second transition state in the aqueous oxidation of the Si-P bond of SiH2(OH)-PH2 (a cluster model of phosphorus-doped silicon) by H2O2, 3 further explicit waters, etchant at 1 mol/L, multistep oxidation; at this point: 2 H transfers by B3LYP-D4/C-PCM -> Si-P distance (bond to the leaving group) 2.289 Å, magnitude of the imaginary frequency 470 cm-1
second intermediate in the aqueous oxidation of the Si-P bond of Si(OH)3-PH2 (a cluster model of phosphorus-doped silicon) by HO2⁻, 3 further explicit waters, etchant at 1 mol/L, multistep oxidation; at this point: with the bond broken and a new group on the center by B3LYP-D4/C-PCM -> Si-P distance (bond to the leaving group) 4.453 Å